DFT (r2SCAN) predicts that CoBe12 in I4/mmm has a mean Bader charge (Co) of -0.56 e and a mean Bader charge (Be) of 1.21 e.

r2SCAN+rVV10 gives Bi2La4N2Se in C2/m, monoclinic a mean Bader charge (La) of 1.72 e, a mean Bader charge (Bi) of -1.10 e, a mean Bader charge (N) of -1.67 e and a mean Bader charge (Se) of -1.34 e.